First-principles data

- LaBrI₂ in Cmcm, (010) in-plane biaxial strain of +3%: r²SCAN+D3(BJ) (remark: without LO-TO splitting) top optical phonon 154 cm-1
- HfZr₂Co₃Zn₃In₃ in Imm2, (001) in-plane biaxial strain of +1.5%: PBEsol (remark: without LO-TO splitting) top optical phonon 232 cm-1
- MgTiRuIr in F4̄3m, (111) in-plane biaxial strain of +2%: HSE06 (remark: without LO-TO splitting) top optical phonon 359 cm-1
- In₃Ga₂P₂Sb₃ in C2, (010) plane strained biaxially by +1.6%, remaining dimensions unchanged: MACE-MPA-0 (machine-learned potential) (remark: without LO-TO splitting) top optical phonon 306 cm-1